DFT results

harmonic transition-state theory on rev-vdW-DF2 predicts that the surface reaction Si₃H₈* → SiH₃SiH₂SiH₂* + H* on CoSi (100), Co/Si-terminated, carrying 1.9 Cp per nm² beforehand (1.56 nm² surface supercell) (remark: this method missed its lab check on clean surfaces' barriers) has a log10(reaction probability per collision from the gas) at 300 °C, site blocking by the layer ignored of 0.0.